At the r2SCAN meta-GGA level, a Zn atom (bonded to 4 O; 3.22 Å from the defect) at interstitial H (charge -1; as H on metal; nearest metals Zn at 1.6 Å, Ga at 1.7 Å, Zn at 3.0 Å, Zn at 3.2 Å and Ga at 3.3 Å) in a-InGaZnO$_{4}$ (remark: not checked against measurements; a learned potential made the glass; usually not the lowest form at this charge; without the cell's charged background, about 0.2 eV higher per unit of positive charge; with the core hole its sign may differ) shows an initial-state Zn 1s binding-energy shift (relative to its element's mean in the defect-free film) of -0.25 eV and an initial-state Zn 1s binding-energy shift (relative to the same atom without the defect) of 0.00 eV.